DFT results

Q: What does r2SCAN on r2SCAN+rVV10 geometries give for bulk rock salt (Fm-3m) AlN (remark: not checked against measurements)?
A: The energy difference ΔE relative to the bulk P63mc wurtzite polymorph is 331.0 meV per cation.